Calculated properties

| Compound | Symmetry | Case | Theory | Remark | Ω_rel [Å3] |
|---|---|---|---|---|---|
| NiSi | Pnma, no. 62 | bromine diffusing interstitially, in its stable configuration Br displaces Si and occupies its site, at the highest-energy transition state for 3D diffusion, Br coordinated by 3 Ni and 3 Si, host Si off its regular sites | r²SCAN | rough, from a coarse k-mesh | 32.0 |